Experiment gives unstrained RbCl (Fm-3m) a band gap of 8.3 eV.
Task: estimate the DFT-HSE06 result for rock-salt RbCl (+1.5% biaxial strain in the (001) plane).
Answer: theoretical energy band gap 6.17 eV